| crystal | symmetry | case | functional | remark | result |
|---|---|---|---|---|---|
| amorphous phase of In-Ga-Zn-O with 1:2:1 cation stoichiometry | - | O atom (bonded to 1 In, 1 Ga and 2 Zn; 2.64 Å from the defect) at an O vacancy (charge 0; the missing O was bonded to 1 In, 2 Ga and 1 Zn; nearest metals In at 1.4 Å, Ga at 1.8 Å, Zn at 2.5 Å, Ga at 2.5 Å and Ga at 3.5 Å) | DFT (r2SCAN) | not checked against measurements; a learned potential made the glass; with the core hole its sign may differ | initial-state O 1s binding energy relative to the average for oxygen in the defect-free film 0.44 eV; initial-state oxygen 1s core-electron binding energy minus that of the same atom without the defect 0.33 eV |
| La–Sc co-doped polar o-phase Hf<sub>0.5</sub>Zr<sub>0.5</sub>O<sub>2</sub> (Pca2_1) with La on 3.12% and Sc on 3.12% of cation sites, compensated by vacancies on 1.56% of O sites | - | no applied stress, one quasirandom Hf<sub>15</sub>Zr<sub>15</sub>LaScO<sub>63</sub> supercell, single-domain homogeneous reversal by way of the T phase (P4_2/nmc) | HSE06 on r2SCAN+rVV10 geometries | not checked against measurements; the tetragonal structure is distorted | switching barrier E<sub>b</sub> 50.5 meV per formula unit |
| P substituting for Al at the (211) twin boundary in θ-CuAl2 | - | 1.36 solute atoms per nm² | DFT (PBEsol) | not checked against measurements; may include another fault beside the boundary | E<sub>seg</sub> (best site, relative to the matching site in bulk CuAl<sub>2</sub>, negative if bound) -0.30 eV |
| crystalline germanium (Fd-3m) doped to 1.4×10²¹ cm⁻³ with substitutional arsenic (3.12 atomic percent) | - | neutral dopants in a periodic supercell, undoped r2SCAN lattice parameters, without SOC, CBM taken at L | HSE06 on r2SCAN geometries | not checked against measurements | doping-induced shift of the lowest level of the split conduction band edge -0.417 eV; unfolding weight of the lowest-energy CBM sublevel 23 %; change in energy on doping of the second-lowest level arising from the conduction band edge splitting -0.058 eV; spectral weight of the second-lowest sublevel of the split CBM 74 % |
| amorphous phase of In-Ga-Zn-O with 10:1:1 cation stoichiometry | - | O atom (bonded to 2 In and 1 Zn; to 3 In and 1 Zn without the defect; 2.72 Å from the defect) at an O vacancy (charge +2; the missing O was bonded to 3 In; nearest metals In at 2.4 Å, In at 2.6 Å, In at 2.9 Å, In at 2.9 Å and Zn at 3.2 Å) | DFT (r2SCAN) | such values missed their lab check; a learned potential made the glass | ¹⁷O quadrupole coupling C_Q (eQV_zz/h) 5.25 MHz; quadrupolar asymmetry 0.28 |
| gas-phase dissociative electron attachment e⁻ + i-Si4H10 → SiH(SiH3)2⁻ + SiH3 | - | - | B2GP-PLYP-D3(BJ)//ωB97X-D3(BJ) | not checked against measurements | thermodynamic threshold energy at 0 K 1.08 eV |
| La on Ti's site in a stack of monoclinic HfO2(001) between Ti3AlC(001) electrodes | - | in the electrode's outer plane at interface 1, at a site bonded to 4 Al + 1 C + 1 O, 7.5×10¹³ per cm² | DFT (PBEsol) | one site in one model; the oxide holds a little charge at the Fermi level; only its sign was checked against measurements | change in n-type Schottky barrier height, ΔSBH_n (positive with rising EWF) 0.09 eV |
| Si-doped ZnO (P63mc, 6.25% of Zn sites substituted, 2.6×10²¹ cm⁻³) | - | periodic charge-neutral doping, pristine r2SCAN lattice constants, SOC not included | LAK on r2SCAN geometries | not checked against measurements | calculated E<sub>g</sub> (undoped host) 1.464 eV |
| gas-phase reaction Ag(NEtMe) → Ag(NHMe) + C2H4 | - | - | transition-state theory on ωB97M-V//PBE0-D3(BJ) | not checked against measurements; the program warned about an electronic state | log10 of the first-order rate coefficient at the high-pressure limit, in s⁻¹, at 200 °C -11.5; log10 of the first-order rate coefficient at the high-pressure limit, in s⁻¹, at 300 °C -7.2; log10 of the first-order rate coefficient at the high-pressure limit, in s⁻¹, at 400 °C -4.1 |
| Ge dangling bond back-bonded to two Ge and one O near the Al<sub>2</sub>O<sub>3</sub>/Ge(001) interface | - | interface 2 (lower Ge(001) face in contact with Al<sub>2</sub>O<sub>3</sub>), 0.2 Å into the Ge | TASK | one site in one model; the same calculation in HSE06 failed its lab check on Si and SiC | U_eff (q = 0) -0.01 eV |
| F_Al in IrAl(110) (top surface layer, Al/Ir-terminated) | - | off-site relaxation of F | rev-vdW-DF2 | - | h_F above the clean-surface top atomic plane 1.25 Å; F displacement from the ideal lattice site 2.33 Å; r(F–nearest Al) 1.78 Å; F Bader charge -0.80 e; maximum host-atom displacement Δr<sub>max</sub> 0.17 Å |
| ZrCl<sub>4</sub> on the bare (110) surface of rutile SnO<sub>2</sub> | - | coverage 0.78 per nm², reacted: split into ZrCl3 (on O and Sn) and Cl (on Sn), 1 Zr-Cl bond opened | ωB97M-V//r2SCAN+rVV10 | not checked against measurements; depends on the slab's thickness; other products may be lower | energy change on reactive adsorption of the gas-phase molecule (negative if exothermic) -4.53 eV |
| indium gallium oxide (amorphous, 1 In per 1 Ga) | - | Ga atom (bonded to 4 O; 3.07 Å from the defect) at interstitial H (charge +1; as a hydroxyl; nearest metals Ga at 2.4 Å, Ga at 2.5 Å, In at 2.5 Å, In at 2.6 Å and Ga at 3.1 Å) | HSE06 on r2SCAN geometries | such values missed their lab check; a learned potential made the glass | NQCC C_Q for Ga-71 25.5 MHz |
| first transition state in the aqueous cleavage of the Si-O bond of Si(OH)3-OCH3 (a cluster model of deposited SiO2) by F⁻ | - | 3 further explicit waters, etchant at 1 mol/L, associative path; at this point: Si-F forms | B3LYP-D4/C-PCM | - | Si–O_LG distance (LG: leaving group) 1.691 Å; imaginary frequency (absolute value) 159 cm⁻¹; internuclear distance of the nascent Si–F bond 2.151 Å; angle between the incoming and leaving groups at the reaction center 177 degrees |
| Mo<sub>2</sub>CoB<sub>2</sub> | Immm | crystal structure from r²SCAN, cell edges a, b, c in order of increasing length | LAK | - | resistivity–mean free path product for transport along a, constant-λ approximation 10.1 ×10⁻¹⁶ Ω m²; resistivity–mean free path product for transport along b, constant-λ approximation 8.26 ×10⁻¹⁶ Ω m²; ρ₀λ product along c (constant mean free path approximation) 13.8 ×10⁻¹⁶ Ω m²; ρ<sub>0λ</sub> from the directionally averaged conductivity in the constant-mean-free-path approximation 10.3 ×10⁻¹⁶ Ω m² |
| HfSb | Cmcm | crystal structure from r²SCAN, cell edges a, b, c in order of increasing length | r2SCAN with spin–orbit coupling | - | average Fermi velocity 2.71 ×10⁵ m/s |